{"compound": "monoclinic Pb2S2Se2SnZn", "space_group": "Pm", "method": "DFT-PBEsol", "volume [Å³/atom]": 24.8}
{"compound": "tetragonal LaNbO4", "space_group": "I4_1/amd", "system": "on the lattice of LuNbO4", "method": "DFT-PBEsol", "remark": "doubtful", "harmonic mean of the directional hole effective masses [m_0]": 1.466}
{"compound": "rhombohedral BBe2H2KO3", "space_group": "R32", "system": "on the lattice of KBe2BO3F2", "method": "DFT (r2SCAN)", "me* [m_0]": 0.73}
{"compound": "tetragonal Ag8Sn", "space_group": "I4/mmm", "method": "DFT (r2SCAN)", "formation energy per atom [eV per atom]": 0.01}